Simulation summary

compound & symmetry & case & theory & theoretical widest gap near the Fermi level [eV] & theoretical gap between filled and empty levels [eV] & experimental value \\
\hline
CaCl2 & Fm-3m & Br substituting for Cl, 1 in 32 & HSE06 & 6.209 & 6.209 & undoped CaCl2 (Pnnm): band gap 10.5 eV (single crystal, XPS and quantum yield) \\
ilmenite-type LiAsO3 & R-3 & - & r2SCAN & 4.582 & 4.582 & - \\